Computed values

Compound & Space group & System & Theory & Ag acceptor binding energy measured from the VBM [eV] & Deepest defect energy level (above the VBM or below the CBM, whichever is closer) [eV] \\
\hline
Al2CdP4Si & Pc & silver substitutional on cadmium (Ag_{Cd}) & r2SCAN+rVV10, against HSE06's band edges & 0.23 & 0.23 \\